DFT results

Crystal; Space group; Theory; Result
B2GaN2P; #156; DFT (LDA); density of states within about 0.4 eV of the Fermi level 0.103 states/eV per atom
NZn4; #221; hybrid DFT (HSE06); "density of states within about 0.4 eV of the Fermi level 0.275 states/eV per atom; highest zone-centre vibration of the computed cell 406.6 cm⁻¹"